compound  case  method  remark  E_b (positive if bound) vs. interstitial F 7.0 Å into amorphous InGaZnO4, E_F at the conduction band minimum of amorphous InGaZnO4 [eV]
N_O accompanied by added F near the interface of an a-SiO2 layer on a-InGaZnO4 (model #2)  6.4 Å deep in a-InGaZnO4, measured from interface 1  HSE06  one site in one model; its depth differs with its charge; not checked against measurements  0.55